First-principles data

With HSE06, we obtain for a Mg atom occupying a Ga lattice site adjacent to a Ga-on-As antisite in zinc-blende gallium arsenide (F$\bar{4}$3m) (lowest-energy configuration for each charge state) a hydrostatic strain-induced shift in formation energy for charge state q = +3 at ΔV/V = -1.5%, with E$_{F}$ at the valence band maximum of 156 meV and a hydrostatic strain-induced shift in formation energy for charge state q = +3 at ΔV/V = +1.5%, with E$_{F}$ at the valence band maximum of -158 meV.

Calculations on a N atom occupying an O lattice site adjacent to a N atom occupying an O lattice site in monoclinic hafnium oxide (lowest-energy configuration for each charge state) with HSE06 (remark: the supercell may bias an open shell's anisotropy; not checked against measurements) yield a hydrostatic strain-induced shift in formation energy for charge state q = +3 at ΔV/V = -1.5%, with E$_{F}$ at the valence band maximum of 72 meV, a hydrostatic strain-induced shift in formation energy for charge state q = +3 at ΔV/V = +1.5%, with E$_{F}$ at the valence band maximum of -126 meV, a formation energy at -2% (001) biaxial strain relative to the unstrained crystal, charge state +3, Fermi level at the valence band maximum of -89 meV, a formation energy at +2% (001) biaxial strain relative to the unstrained crystal, charge state +3, Fermi level at the valence band maximum of -120 meV, a ΔE$_{f}$ (q = +3, E$_{F}$ = E$_{VBM}$) at -1% strain under uniaxial stress along [100] of -35 meV and a ΔE$_{f}$ (q = +3, E$_{F}$ = E$_{VBM}$) at +1% strain under uniaxial stress along [100] of 19 meV.

Calculations on a F interstitial defect adjacent to a Be atom occupying a Si lattice site in 4H-silicon carbide (lowest-energy configuration for each charge state) with HSE06 (remark: not checked against measurements) yield a change in defect formation energy at -1.5% volumetric strain under hydrostatic deformation, charge state 0 of 192 meV, a change in defect formation energy at +1.5% volumetric strain under hydrostatic deformation, charge state 0 of -191 meV, a change in defect formation energy at -2% biaxial strain in the (001) plane for charge state 0 of 170 meV, a change in defect formation energy at +2% biaxial strain in the (001) plane for charge state 0 of -294 meV, a strain-induced shift in formation energy for the lowest-energy defect orientation, uniaxial stress along [100], -1% strain, q = 0 of 10 meV and a strain-induced shift in formation energy for the lowest-energy defect orientation, uniaxial stress along [100], +1% strain, q = 0 of -73 meV.

Calculations on a Cl interstitial defect adjacent to a substitutional S atom in silicon-I (lowest-energy configuration for each charge state) with HSE06 yield a hydrostatic strain-induced shift in formation energy for charge state q = +1 at ΔV/V = -1.5%, with E$_{F}$ at the valence band maximum of 160 meV, a hydrostatic strain-induced shift in formation energy for charge state q = +1 at ΔV/V = +1.5%, with E$_{F}$ at the valence band maximum of -159 meV, a formation energy relative to the unstrained crystal at +2% biaxial strain in the (001) plane, most stable orientation, defect charge +1, Fermi energy at the valence band edge of -148 meV, a change in defect formation energy at -1% strain under uniaxial stress along [110] for charge state +1, most favorable orientation, Fermi level at the VBM of 22 meV and a change in defect formation energy at +1% strain under uniaxial stress along [110] for charge state +1, most favorable orientation, Fermi level at the VBM of -149 meV.

Calculations on a Zr atom occupying an Al lattice site adjacent to a Mg atom occupying an Al lattice site in α-alumina (lowest-energy configuration for each charge state) with HSE06 (remark: the supercell may bias an open shell's anisotropy; not checked against measurements) yield a hydrostatic strain-induced shift in formation energy for charge state q = +1 at ΔV/V = -1.5%, with E$_{F}$ at the valence band maximum of 375 meV, a hydrostatic strain-induced shift in formation energy for charge state q = +1 at ΔV/V = +1.5%, with E$_{F}$ at the valence band maximum of -368 meV, a formation energy at -2% (001) biaxial strain relative to the unstrained crystal, charge state +1, Fermi level at the valence band maximum of 942 meV, a formation energy at +2% (001) biaxial strain relative to the unstrained crystal, charge state +1, Fermi level at the valence band maximum of -719 meV, a change in defect formation energy at -1% strain under uniaxial stress along [100] for charge state +1, most favorable orientation, Fermi level at the VBM of 155 meV and a change in defect formation energy at +1% strain under uniaxial stress along [100] for charge state +1, most favorable orientation, Fermi level at the VBM of -145 meV.